DFT results

When NiAl2O4 [I-42d] is calculated with r2SCAN, the bulk modulus is 229 GPa.
When SrCa$_{3}$Cr$_{4}$O$_{8}$ [Pmm2, orthorhombic] is calculated with r²SCAN+U, the bulk modulus is 108 GPa.
We ran r²SCAN+U on Sr$_{2}$CoGaO$_{5}$ [Cc, monoclinic] and found that its bulk modulus is 117 GPa.
We ran r2SCAN on Co$_{2}$MnSi [Imm2, orthorhombic] and found that its bulk modulus is 168 GPa.